DFT results

| Formula | Symmetry | Method | Reflectivity (450 nm) [%] | Reflectivity (550 nm) [%] | Reflectivity (633 nm) [%] | Reflectivity (650 nm) [%] |
|---|---|---|---|---|---|---|
| tetragonal Zr4N5 | I4/m, tetragonal | r2SCAN | 34 | 27 | 19 | 18 |
| orthorhombic Ru2Sc3Si3 | Cmcm, orthorhombic | r2SCAN | 46 | 44 | 44 | 44 |
| monoclinic Sn2Ni2Y | C2/m, monoclinic | r2SCAN | 45 | 42 | 42 | 43 |
| tetragonal Sn3PtRh4Sr2 | P-4m2, tetragonal | r2SCAN | 48 | 52 | 54 | 55 |
| PtCuSi | Pnma | r2SCAN | 49 | 49 | 52 | 53 |
| monoclinic Au2Ag3Pt2 | C2/m, monoclinic | r2SCAN | 54 | 58 | 62 | 63 |
| ω-hafnium | - | r2SCAN | 52 | 53 | 53 | 54 |
| tetragonal NiY4B14 | P4/mnc, tetragonal | r2SCAN | 35 | 46 | 47 | 47 |
| hexagonal Zr5Sc | P-62m, hexagonal | r2SCAN | 60 | 63 | 61 | 61 |
| Pd8In2Bi | C2/m | r2SCAN | 52 | 56 | 60 | 60 |
| Ti2MoRh | P4/mmm | r2SCAN | 61 | 62 | 65 | 65 |
| hexagonal Mg2Eu | P63/mmc, hexagonal | r2SCAN | 56 | 60 | 71 | 71 |
| tetragonal Al6VTi | P4/mmm, tetragonal | r2SCAN | 53 | 56 | 52 | 51 |
| orthorhombic SnPdY | Pnma, orthorhombic | r2SCAN | 38 | 43 | 49 | 50 |
| tetragonal Sn4Zn3CuBa2 | P-4m2, tetragonal | r2SCAN | 55 | 51 | 50 | 49 |
| tetragonal Al3Au4MgBa2 | P-4m2, tetragonal | r2SCAN | 63 | 66 | 64 | 65 |
| monoclinic Al3Ca3P | P21/m, monoclinic | r2SCAN | 51 | 56 | 50 | 49 |
| Ca2NiCu3Ge4 | P-4m2 | r2SCAN | 37 | 57 | 68 | 69 |
| monoclinic Al2Au4Ag3 | C2/m, monoclinic | r2SCAN | 63 | 69 | 74 | 75 |
| hexagonal Zn3IrRh2Y3 | P-62m, hexagonal | r2SCAN | 56 | 56 | 56 | 57 |
| cubic Cu3SbS4 | P-43m, cubic | r2SCAN | 27 | 26 | 27 | 27 |
| cubic InFe4Hf | F-43m, cubic | r2SCAN | 47 | 55 | 57 | 55 |
| CoB | I41/amd | r2SCAN | 48 | 61 | 61 | 60 |
| cubic Bi3Ca4 | I-43d, cubic | r2SCAN+rVV10 | 42 | 37 | 29 | 27 |
| tetragonal Zr4GeP | P4/mcc, tetragonal | r2SCAN | 48 | 52 | 55 | 56 |
| HfTi2Rh | P4/mmm | r2SCAN | 49 | 58 | 60 | 60 |
| hexagonal InZrPt2 | P63/mmc, hexagonal | r2SCAN | 49 | 45 | 35 | 35 |
| hexagonal SnMo4GeC2 | P-6m2, hexagonal | r2SCAN | 47 | 54 | 62 | 62 |
| tetragonal GaMnCr | I4mm, tetragonal | r2SCAN | 46 | 53 | 50 | 51 |
| orthorhombic AgY2Si3 | Imm2, orthorhombic | r2SCAN | 48 | 46 | 49 | 50 |
| tetragonal AuSi2As4 | I-42m, tetragonal | r2SCAN | 37 | 44 | 42 | 42 |
| tetragonal GaPd2CaSi | P4/nmm, tetragonal | r2SCAN | 60 | 70 | 75 | 75 |